{"compound": "YAl2N3", "space_group": "Cmc2_1, no. 36", "system": "beryllium at the aluminum position", "method": "r²SCAN, against HSE06's band edges", "energy separation between the deepest defect level and the nearest band edge [eV]": 0.82, "energy of the defect's acceptor level (E_VBM = 0) [eV]": 0.82}
{"compound": "K3Na2In4I9", "space_group": "Immm, no. 71", "system": "hydrogen at an interstitial site", "method": "r²SCAN+rVV10, against HSE06's band edges", "energy separation between the deepest defect level and the nearest band edge [eV]": 0.93, "donor CTL below the CB minimum [eV]": 1.14, "energy of the defect's acceptor level (E_VBM = 0) [eV]": 0.93, "ΔE_form(H_i, q = +1) at the VBM [eV]": 0.85}
{"compound": "alpha-SrTa2O6", "system": "oxygen-site vacancy", "method": "r²SCAN, against HSE06's band edges", "energy separation between the deepest defect level and the nearest band edge [eV]": 0.74}
{"compound": "(COS)(CO2)7", "space_group": "R3, no. 146", "system": "nitrogen at the oxygen position", "method": "r²SCAN+rVV10, against HSE06's band edges", "energy separation between the deepest defect level and the nearest band edge [eV]": 2.16, "peak position of the acceptor luminescence band [eV]": 1.69, "classical carrier capture barrier ΔEb [eV]": 1.55}
{"compound": "MgGa2SnAs4", "space_group": "I-42m, no. 121", "system": "silicon at the arsenic position", "method": "r²SCAN+rVV10, against HSE06's band edges", "energy separation between the deepest defect level and the nearest band edge [eV]": 0.43, "Si acceptor binding energy measured from the VBM [eV]": 0.43}
{"compound": "In2GaAlP4", "space_group": "P2221", "system": "Si on P's site", "method": "r²SCAN+rVV10, against HSE06's band edges", "energy separation between the deepest defect level and the nearest band edge [eV]": 0.26, "energy of the defect's acceptor level (E_VBM = 0) [eV]": 0.26, "classical carrier capture barrier ΔEb [eV]": 7.55, "peak position of the acceptor luminescence band [eV]": 1.91}
{"compound": "Zn2SnSiN4", "space_group": "Pna2_1, no. 33", "system": "aluminum at the silicon position", "method": "r²SCAN+rVV10, against HSE06's band edges", "energy separation between the deepest defect level and the nearest band edge [eV]": 0.49, "Al acceptor binding energy measured from the VBM [eV]": 0.49}
{"compound": "TaI2Cl2", "space_group": "Immm, no. 71", "system": "hydrogen at an interstitial site", "method": "r²SCAN+rVV10, against HSE06's band edges", "energy separation between the deepest defect level and the nearest band edge [eV]": 0.86, "donor CTL below the CB minimum [eV]": 0.86}
{"compound": "PbS", "space_group": "Pnma, no. 62", "system": "hydrogen at an interstitial site", "method": "r²SCAN+rVV10, against HSE06's band edges", "energy separation between the deepest defect level and the nearest band edge [eV]": 0.24, "donor CTL below the CB minimum [eV]": 0.24, "energy of the defect's acceptor level (E_VBM = 0) [eV]": 1.45, "ΔE_form(H_i, q = +1) at the VBM [eV]": 0.46}
{"compound": "MgHg4Te5", "space_group": "I-4m2", "system": "interstitial H", "method": "a hydrogen-like model (on r²SCAN+rVV10's band mass)", "remark": "a hydrogen-like estimate", "energy separation between the deepest defect level and the nearest band edge [eV]": 0.00, "donor CTL below the CB minimum [eV]": 0.00}